Calculated properties

| formula | symmetry | system | functional | remark | result | measured |
|---|---|---|---|---|---|---|
| S5TeW3 | #8 | freestanding sheet, 1 ML | DFT (LDA) | doubtful | ionisation energy 5.02 eV | - |
| Ge2SSe | Pmc21 | sheet, 2 layers | rev-vdW-DF2 | doubtful | CBM depth below vacuum 3.64 eV | - |
| KNaTe | Pnma | (001) surface, 13.9 Å film | DFT (LDA) | doubtful: it includes the strain energy of another functional's geometry | surface energy 0.35 J/m^2 | - |
| P2Se3 (diphosphorus triselenide) | #14 | - | PBE+D3(BJ) | - | mean atomic volume 23.1 A^3/atom | - |
| ordered Si0.5Ge2.5N4 | #6 | - | HSE06@PBE | - | calculated width of the largest electronic gap close to EF 3.703 eV; calculated energy of the lowest unoccupied state relative to the highest occupied state 3.703 eV | - |
| Mg2TiGeO6 | R3 | - | DFT-PBEsol | - | hole effective mass mh* harmonically averaged over directions 1.578 m_0 | - |
| SrZn3Cu2 | P6/mmm | - | PW91 | - | D(E) averaged from about 0.4 eV below to about 0.4 eV above EF 0.474 states/eV per atom | - |
| AsGaIn5Sb5 | #8 | - | DFT-PBEsol | - | mean atomic volume 32.5 A^3/atom | - |
| Tl3AsSe3 (thallium arsenic selenide) | #160 | - | DFT-PBE | - | calculated band gap 0.92 eV | band gap = 1.3 eV |
| TiVO4 (titanium vanadium oxide) | #65 | - | DFT-r2SCAN | - | D(E) averaged from about 0.2 eV below to about 0.2 eV above EF 0.438 states/eV per atom; spin polarization P close to the Fermi level 100 %; largest local spin magnetic moment μ_spin 1.039 Bohr magnetons | - |
| CdSnPSb | R3m | Si substituting for P, 1 in 7 | DFT-PBEsol | doubtful | substitutional energy 1.25 eV | - |
| I-Cu2WS4 | I-42m | sheet, 4 layers | rev-vdW-DF2 | - | calculated minimum direct band gap 1.845 eV | - |
| GeC | Imm2 | neutral C vacancy (site 1 of 3), 30-atom cell, Ge-rich | SevenNet-l3i5 (machine-learned potential) | - | defect formation enthalpy ΔHf 0.32 eV | - |
| Ta-Cu compound TaCu | #166 | - | DFT-PBE | - | unit cell dimension a 2.801 angstrom; cell parameter along the c axis 13.88 angstrom; density ρ 12.91 g/cc; mean distance to the closest neighbouring atom 2.801 angstrom; shortest interatomic distance 2.801 angstrom | - |
| AlBNP | #187 | neutral V_P, vs. pure elements, 48 atoms/cell | PBE+D3(BJ) | - | defect formation enthalpy ΔHf 5.72 eV | - |
| pyrite-type rhodium ditelluride | - | As_Te, substituted fraction x = 1/16 | AM05 | - | D(E) averaged from about 0.4 eV below to about 0.4 eV above EF 0.607 states/eV per atom | - |